Q: What does r²SCAN give for K2Ga2As2O [C2/m, No. 12]?
A: The energy above the ground-state hull is 6 meV/atom, the cohesive energy is 3.29 eV per atom and the ρ is 4.01 g/cm³.

Q: What does r²SCAN give for K2AgPdF6 [Fm-3m, No. 225]?
A: The distance between the nearest palladium and fluorine atoms is 2.06 Å, the distance between the nearest silver and fluorine atoms is 2.24 Å and the distance between the nearest potassium and fluorine atoms is 3.04 Å.

Task: estimate the r²SCAN+rVV10 result for Tl2SrSe2 [R-3m, No. 166].
Answer: distance between the nearest thallium and selenium atoms 3.04 Å and distance between the nearest strontium and selenium atoms 3.11 Å

Q: What does r²SCAN give for Rh3Ir5 [Pmm2, No. 25]?
A: The DOS at EF with SOC is 0.99 per eV per atom and the atomization energy per atom with SOC is 5.99 eV per atom.